DFT results

Q: What does r2SCAN meta-GGA give for RhVTa2 (space group No. 40)?
A: The compression modulus is 234 GPa.

Q: What does r2SCAN+rVV10 shifted to the HSE06 gap give for PdC10N2H8Cl4 (space group P-1)?
A: The refractive index at 589 nm for light polarized at 15° to a is 1.65, the refractive index at 589 nm for light polarized at 42° to b is 1.89 and the refractive index at 27° from [001] at a wavelength of 589 nm is 2.06.